Computed values

crystal & symmetry & method & magnetic moment [μB per atom] \\
\hline
Fe2Co5Ge & Pbam & r2SCAN & 1.72 \\